First-principles data

Compound	Symmetry	System	Functional	Remark	CBM depth below vacuum [eV]
yttrium scandium oxide (YScO3)	P63cm	(10-10) face, outermost layer O, subsurface YScO, O and YScO3, from the bulk band edges	DFT (r2SCAN)	-	1.5
lithium tantalum oxide (LiTaO3)	Pnma	(010) face, outermost layer a half-occupied layer of Li, subsurface O, from the bulk band edges	DFT (r2SCAN)	-	2.4
ordered Mg0.75Hg0.25S	Pmn21	(100) face, outermost layer MgHgS2, subsurface Mg2S2, from the bulk band edges	hybrid DFT (HSE06)	-	3.8
magnesium platinum gold oxide (MgPtAu2O4)	P2/m	(001) face, outermost layer 2 Au, subsurface 2 O, from the bulk band edges	hybrid DFT (HSE06)	-	4.4
Rb3PO4	Pnma	(010) face, outermost layer Rb, subsurface O, from the bulk band edges	hybrid DFT (HSE06)	-	-0.9
ordered Sr0.5Ca0.5O	R-3m	(21-34) face, outermost layer SrCaO2, subsurface SrCaO2, from the bulk band edges	hybrid DFT (HSE06)	-	-0.2
Nb3Se5Cl7	P21/m	(100) face, outermost layer 2 Cl, subsurface Se, Nb and Se2Cl, from the bulk band edges	r²SCAN+rVV10	-	4.8
beryllium cadmium tin arsenide (BeCdSn2As4)	I-42m	(110) face, outermost layer a half-occupied layer of As, subsurface 2 Sn, from the bulk band edges	r²SCAN+rVV10	-	4.5
In7GaP8	F-43m	(100) surface, ending in half a plane of In over 4 P, from the bulk band edges	r²SCAN+rVV10	-	3.9
rubidium platinum uranium sulfide (Rb2Pt3US6)	Fmmm	(010) face, outermost layer a half-occupied layer of Rb, subsurface Rb, from the bulk band edges	DFT (r2SCAN)	-	2.4
magnesium zirconium oxide (Mg6ZrO8)	Fm-3m	(100) face, outermost layer O, subsurface Mg4O2, from the bulk band edges	hybrid DFT (HSE06)	-	0.2
copper manganese oxide (CuMnO2)	C2/m	(100) face, outermost layer O, subsurface CuMn, from the bulk band edges	hybrid DFT (HSE06)	-	3.8
PbVO3Cl	Pnma	(101) surface, ending in Cl over Pb, Cl, O and Pb, from the bulk band edges	r²SCAN+rVV10	-	5.3
BaUO4	Pbcm	(001) surface, ending in BaO over O, from the bulk band edges	DFT (r2SCAN)	-	1.9
Ag2GaBSe4	I-4	(101) face, outermost layer Ag, subsurface Se and Ag, from the bulk band edges	DFT (r2SCAN)	-	3.9
hafnium niobium oxide (HfNbO4)	I41md	(310) face, outermost layer 2 O, subsurface 2 O, HfNb and 2 O, from the bulk band edges	DFT (r2SCAN)	-	3.8
BaVOF4	Fdd2	(010) face, outermost layer F, subsurface OF, from the bulk band edges	r²SCAN+U	-	3.1
magnesium tantalum nitride (Mg2TaN3)	C2/c	(110) face, outermost layer MgN, subsurface Mg, from the bulk band edges	hybrid DFT (HSE06)	-	2.0
delafossite CuInO2	R-3m	(11-20) surface, ending in CuInO2 over CuInO2, from the bulk band edges	hybrid DFT (HSE06)	-	3.3
Bi3O2S3	I4/mmm	(001) face, outermost layer S, subsurface Bi, from the bulk band edges	hybrid DFT (HSE06)	-	4.2
intermetallic Ba2Mg12Sn7	P-3	(0001) face, outermost layer BaMg6Sn3, subsurface Sn, from the bulk band edges	hybrid DFT (HSE06)	-	3.4
rubidium erbium copper sulfide (RbEr2Cu3S5)	Cmcm	(010) face, outermost layer RbS2, subsurface 2 Cu, from the bulk band edges	DFT (r2SCAN)	4f levels left out	2.6
Be2PN3	Cmc21	(010) face, outermost layer Be2PN3, subsurface Be2PN3, from the bulk band edges	DFT (r2SCAN)	-	1.3
Ti2FeNiSb2	R3m	(10-11) surface, ending in Sb over Ti and Ni, from the bulk band edges	hybrid DFT (HSE06)	-	3.7
ordered ZnTe0.8Se0.2	P3m1	(10-10) face, outermost layer Zn5Te5, subsurface Zn5Te3Se2, from the bulk band edges	r²SCAN+rVV10	-	4.3
SbF5	C2/c	(100) surface, ending in F over F and SbF, from the bulk band edges	hybrid DFT (HSE06)	-	5.9
Ag2CrO2(PO4)	C2/m	(201) face, outermost layer Ag2O, subsurface 3 O, from the bulk band edges	DFT (r2SCAN)	-	5.5
ZnGeAsP	Cc	(010) face, outermost layer ZnGeAsP, subsurface ZnGeAsP, from the bulk band edges	hybrid DFT (HSE06)	-	3.8
Te3SeO8	P-1	(100) face, outermost layer O, subsurface O, a half-occupied layer of Te and SeO, from the bulk band edges	hybrid DFT (HSE06)	-	2.9
bismuth titanium oxide (Bi2TiO5)	Cmc21	(110) face, outermost layer Bi, subsurface O, from the bulk band edges	DFT (r2SCAN)	-	2.6
Ga2AlAsTe3	Cm	(010) surface, ending in Ga2AlAsTe3 over Ga2AlAsTe3, from the bulk band edges	r²SCAN+rVV10	-	4.2
Cu2CdSiSeS3	Cm	(001) surface, ending in half a plane of Cu over 2 S, from the bulk band edges	DFT (r2SCAN)	-	3.8